Task: estimate the PBE0-D3(BJ)//ωB97X-D3(BJ) result for gaseous CF3CH2OCF2CHF2 (name: 1,1,2,2-tetrafluoroethyl 2,2,2-trifluoroethyl ether) (remark: not checked against measurements).
Answer: adiabatic electron affinity (the anion is in loosely held pieces) 0.86 eV and anion vertical detachment energy (the anion is in loosely held pieces) 5.21 eV

Task: estimate the PBEsol ΔSCF on HSE06 geometries result for a C atom (bonded to 4 Si at 1.88 to 1.89 Å; 6.8 Å into the 4H-SiC from the interface) in a stack of nitrided SiO2 on 4H-SiC(11-20) (remark: atoms' shifts narrowly missed their lab check; one small model of the interface).
Answer: core-level C 1s binding-energy shift (relative to the mean line inside the 4H-SiC) -0.01 eV, initial-state part of the C 1s shift (relative to the mean line inside the 4H-SiC) -0.01 eV and final-state (screening) part of the C 1s shift (relative to the mean line inside the 4H-SiC) 0.00 eV

Q: What does ωB97M-V//ωB97X-D3(BJ) give for the Cl-loss channel forming MoSCl3⁻ in DEA to gaseous MoSCl4 (remark: not checked against measurements; unsure, as CCSD(T) disagrees)?
A: The thermochemical threshold energy at 0 K is -1.29 eV.

Q: What does harmonic transition-state theory on r²SCAN+rVV10//rev-vdW-DF2 give for the reaction MoH(NH2)Cp2* → Mo(NH2)Cp2* + H* on Mo/N-terminated β-Mo2N(001) (remark: the same calculation in rev-vdW-DF2 missed its lab check on barriers)?
A: The log10 of the forward rate constant in s⁻¹ (200 °C) is 8.7, the log10 of the forward rate constant in s⁻¹ (300 °C) is 9.5, the log10 of the forward rate constant in s⁻¹ (400 °C) is 10.0 and the log10 of the backward rate constant in s⁻¹ (300 °C, per site at unit coverages) is 10.2.

Q: What does DD-PBE0 on HSE06 geometries give for the (Si_N–H_i) defect complex in β-Si3N4 (P6_3/m) (charge +1, spin 1/2, on the N site with 3 Si at a mean 1.74 Å, about Cs symmetry, nucleus: N with 3 Si at 1.72 to 1.75 Å, 2.9 Å from the atom with the most spin, mean of 2 alike) (remark: this charge is never the stable one)?
A: The isotropic ¹⁴N hyperfine coupling a is 7.03 MHz, the axial ¹⁴N hyperfine coupling b (A∥ = a + 2b) is 1.34 MHz, the quadrupole coupling eQVzz/h of ¹⁴N is -2.48 MHz and the net spin on the atom (in its Voronoi cell) is 0.025 electrons.

Task: estimate the PBEsol + Landauer transport result for the (21-32) twin boundary in hcp Hf (remark: the same calculation in r2SCAN missed its lab check; the boundary changed form in its last relaxation).
Answer: specific resistance 2.49 fΩ m², mean electron reflection probability 57.0 % and Landauer conductance per area 0.2285 ×10¹⁵ S/m²

Task: estimate the HSE result for the C_O defect in ZrHfO4 (Pc) (polar orthorhombic phase, Hf and Zr in alternate (001) planes, charge +3, spin 1/2, on the O site with 2 Hf and 2 Zr at a mean 2.19 Å, about C1 symmetry, nucleus: O with 1 C at 1.38 Å, 2 Zr at 2.16 to 2.48 Å and 1 Hf at 2.29 Å, 1.38 Å from the atom with the most spin).
Answer: isotropic ¹⁷O hyperfine coupling a -9.61 MHz, axial ¹⁷O hyperfine coupling b (A∥ = a + 2b) -15.5 MHz, quadrupole coupling eQVzz/h of ¹⁷O -6.62 MHz, field-gradient asymmetry η 0.52, net spin on the atom (in its Voronoi cell) 0.090 electrons and net s spin on the atom (in its PAW sphere) 0.001 electrons

Q: What does r²SCAN give for an O atom (bonded to 1 Ga and 2 Zn; 3.88 Å from the defect) at an O vacancy holding one H (charge +1; as H on metal; the missing O was bonded to 2 In and 1 Ga; nearest metals Ga at 1.8 Å, In at 2.3 Å, In at 2.7 Å, Zn at 3.2 Å and In at 3.5 Å) in amorphous InGaZnO4 of low density (4.75 g/cm³) (remark: such values missed their lab check; a learned potential made the glass)?
A: The quadrupole coupling C_Q of ¹⁷O is 3.74 MHz and the field-gradient asymmetry η is 0.28.

Task: estimate the rev-vdW-DF2//r²SCAN+rVV10 result for the reaction O-H* + Ru(cymene)(chd) → O-Ru(cymene)(chd·H)* (Ru(cymene)(chd) = (1,3-cyclohexadiene)(p-cymene)ruthenium) on a-HfO2 with a surface OH coverage of 6.7 per nm² (1.19 nm² supercell) (remark: not checked against measurements; one patch of a glass that a learned potential made).
Answer: reaction energy (from the separated reactants to the adsorbed products) -0.76 eV

Task: estimate the LC-ωPBE-D3(BJ)/SMD//B3LYP-D4 with no outer waters result for the aqueous equilibrium [Cd(HO2)2(H2O)4] + HO2⁻ ⇌ [Cd(HO2)3(H2O)2]⁻ + 2 H2O (ligand, in any protonation state: peroxide) (remark: the same calculation in ωB97M-V/SMD missed its lab check; the method's mean absolute error on like measurements is 8.8 log units).
Answer: log10 of the binding constant at 25 °C 7.5

Q: What does harmonic transition-state theory on RPBE//rev-vdW-DF2 give for the dissociation of adsorbed AlClI3 into adsorbed AlI3 and Cl on the Al/Ir-terminated IrAl(110) surface (remark: the path may rise further; the barrier may be far too high, as the path may not begin at the reactant's lowest pose; only an estimate, as no saddle converged)?
A: The log10 of the backward rate constant in s⁻¹ (300 °C, per site at unit coverages) is 2.1.

Q: What does optB86b-vdW on r²SCAN geometries give for cobalt diffusion via vacancies in MoC (P-6m2) (substitutional on the Mo site, paired with V_Mo) (remark: not checked against measurements)?
A: The solute-vacancy binding energy (positive if they attract) is 0.19 eV.

Task: estimate the r²SCAN+rVV10 result for an Y_Hf–V_O pair at the 180° domain wall lying in the (010) plane of the polar o-phase (Pca2₁) of Hf0.5Zr0.5O2 (polar layers in register with no change of tetragonal pattern, alternating cation planes normal to c, complex with q = +1 at (0, 0, 0) and (-0.25, -0.25, 0.25) referred to the non-polar parent cell, O site in 3-fold coordination, domain boundary area of 53 Å² per complex).
Answer: shortest bond of Y (at its best place at the wall) 2.18 Å, Bader charge of Y (at its best place at the wall) 2.24 e, shortest bond of Y (in its preferred domain) 2.17 Å and Bader charge of Y (in its preferred domain) 2.22 e

Task: estimate the transition-state theory on ωB97M-V//PBE0-D3(BJ) result for the gas-phase reaction InH2(hmds) → InH + SiMe3(NHSiMe3) (hmds: bis(trimethylsilyl)amido) (remark: not checked against measurements).
Answer: log10 of the high-pressure rate constant in s⁻¹ (200 °C) -8.8, log10 of the high-pressure rate constant in s⁻¹ (300 °C) -5.0 and log10 of the high-pressure rate constant in s⁻¹ (400 °C) -2.2

Q: What does transition-state theory with Eckart tunneling on ωB97M-V//ωB97X-D3(BJ) give for the gas-phase reaction HfCp2Cl2 + Si(OH)(NH2)3 → Hf(OSi(NH2)3)Cp2Cl + HCl (second reactant: a molecular model of a silanol on nitride; surface modeled: silicon nitride) (remark: not checked against measurements; overstated, as the saddle lies below the reactants)?
A: The log10 of the rate constant in cm³ molecule⁻¹ s⁻¹ (100 °C, high-pressure limit) is -15.6, the log10 of the rate constant in cm³ molecule⁻¹ s⁻¹ (200 °C, high-pressure limit) is -15.8, the log10 of the rate constant in cm³ molecule⁻¹ s⁻¹ (300 °C, high-pressure limit) is -16.0 and the log10 of the rate constant in cm³ molecule⁻¹ s⁻¹ (400 °C, high-pressure limit) is -16.0.

Q: What does DD-PBE0 on HSE06 geometries give for the Mg_Si defect in alpha-quartz SiO2 (P3_221) (charge -1, spin 1/2, about C1 symmetry, nucleus: O with 1 Si at 1.57 Å and 1 Mg at 1.88 Å, 2.76 Å from the atom with the most spin) (remark: HSE06, which gave the structure, may spread the hole too far)?
A: The isotropic ¹⁷O hyperfine coupling a is -16.8 MHz, the axial ¹⁷O hyperfine coupling b (A∥ = a + 2b) is -9.30 MHz, the quadrupole coupling eQVzz/h of ¹⁷O is 1.81 MHz and the net spin on the atom (in its Voronoi cell) is 0.052 electrons.

Q: What does LAK on r²SCAN geometries give for an O atom (bonded to 4 Zn; 3.43 Å from the defect) at interstitial H (charge -1; as H on metal; nearest metals Zn at 1.6 Å, Zn at 1.7 Å, Zn at 2.4 Å, Zn at 2.6 Å and Zn at 3.1 Å) in a-InZnO (In:Zn = 1:5) (remark: such values missed their lab check; a learned potential made the glass; usually not the lowest form at this charge)?
A: The quadrupole coupling C_Q of ¹⁷O is -2.25 MHz.

Q: What does harmonic transition-state theory on RPBE//rev-vdW-DF2 give for *CHOH → *HCO + *H on theta-CuAl2(001) (Al-terminated)?
A: The log10 of the forward rate constant in s⁻¹ (200 °C) is 5.6, the log10 of the forward rate constant in s⁻¹ (300 °C) is 6.9, the log10 of the forward rate constant in s⁻¹ (400 °C) is 7.8 and the log10 of the backward rate constant in s⁻¹ (300 °C, per site at unit coverages) is 1.5.

Task: estimate the r²SCAN with spin–orbit coupling result for Pd3Lu (Pm-3m) (r2SCAN-relaxed structure).
Answer: mean Fermi velocity 6.46 ×10⁵ m/s

Task: estimate the r²SCAN+rVV10 result for the reaction Si-O + HF → Si-F + H-O of one molecule with one Si-O bond in organosilicate glass (SiCOH) in porous form (methyl:Si = 2:3, cell formula Si27C18O45H54) (molecular precursor state at one scissile bond of 1.64 Å, chosen for a low-energy TS, Si to be attacked linked to 3 O and 1 C, leaving-group O linked to 2 Si at 128° to that bond) (remark: the glass is a bond-switching model).
Answer: distance from the attacked Si to the leaving O 1.68 Å, distance from the attacked Si to the molecule's F 3.33 Å, distance from the molecule's F to the transferred H 0.96 Å and distance from the leaving O to the transferred H 1.62 Å

Task: estimate the RPBE//rev-vdW-DF2 result for loss of one H atom from adsorbed SiH2CH2CHCH2 to the surface, forming SiHCH2CHCH2* and H*, on Si-terminated CoSi2(111) (remark: not checked against measurements).
Answer: reaction energy (each species adsorbed separately) -0.25 eV

Task: estimate the HSE06 (partly with r²SCAN force constants) + T-matrix and Boltzmann transport result for the Ge_Al defect in α-Al2O3 (1E20 defects/cc, defect charge -1, free-carrier scattering off) (remark: the same calculation in r2SCAN missed its lab check on dopants that give free carriers; the defect's scattering is probably a little low).
Answer: lattice thermal conductivity at 300 K (perpendicular to c) 27.0 W/(m K) and lattice thermal conductivity at 300 K (along c) 27.3 W/(m K)

Q: What does HSE06 (relaxed in HSE06) give for a-In-Ga-Zn-O (In:Ga:Zn = 10:1:1) containing an F_i defect (fluoride site in the -1 state, F bound to 3 In (2.16, 2.23, 2.34 Å), E_F at the CB edge, vs. ½F2) (remark: a learned potential made the glass; not checked against measurements; one site in one model)?
A: The formation energy (charge -1) is -2.93 eV.

Q: What does ωB97X-D3(BJ) give for the gas-phase protonolysis TS for TaF5 + (CH3)2NNH2 → Ta(CH3N(CH3)NH)F4 + HF (reaction path with spin multiplicity 1)?
A: The H-F distance (forming bond) is 1.11 Å and the H-F Mayer bond order (forming bond) is 0.55.